According to ωB97X-D3(BJ), gaseous Si(SH)2⁺ (doublet, cation of: bis(sulfanyl)silicon) has a silicon–sulfur distance (centre to ligand) of 2.048 Å and a S–Si–S angle of 117 °.
According to ωB97X-D3(BJ), gaseous Si(SH)3 (name: tris(sulfanyl)silicon) has a silicon–sulfur distance (centre to ligand) of 2.128 Å and a S–Si–S angle of 108 °.
According to ωB97X-D3(BJ), gaseous SiS2⁻ (doublet, anion of: silicon disulfide) has a silicon–sulfur distance (centre to ligand) of 1.999 Å and a S–Si–S angle of 134 °.
At the ωB97X-D3(BJ) level, the transition structure for the gas-phase conversion of CH$_{3}$CH$_{2}$SH and Si(OH)(OSiH$_{3}$)$_{3}$ into H$_{2}$O and Si(OSiH$_{3}$)$_{3}$(SCH$_{2}$CH$_{3}$) (singlet path; second reactant: a molecular model of a lone silanol; surface modeled: silica) shows a bond-forming Si···S distance of 2.42 Å and a Mayer bond order between the bond-forming Si and S atoms of 0.72.
According to ωB97X-D3(BJ), the product complex of the gas-phase reaction CH3CH2SH + Si(OH)3(Si(OH)3) → SiH(OH)3 + Si(OH)3(SCH2CH3) (singlet; second reactant: a molecular model of an oxygen vacancy, which is an Si-Si bond; surface modeled: silica) has a Si-S bond distance (bond that forms during the reaction) of 2.11 Å and a bond order (Mayer) of the Si–S bond formed on going from reactants to products of 1.16.
According to ωB97X-D3(BJ), the complex between the products CH$_{3}$OH and Si(OSiH$_{3}$)$_{3}$(SCH$_{2}$CH$_{3}$) of the gas-phase reaction of CH$_{3}$CH$_{2}$SH with Si(OCH$_{3}$)(OSiH$_{3}$)$_{3}$ (singlet; second reactant: a molecular model of a methoxy group; surface modeled: silica) has a Si-S bond distance (bond that forms during the reaction) of 2.13 Å and a bond order (Mayer) of the Si–S bond formed on going from reactants to products of 1.08.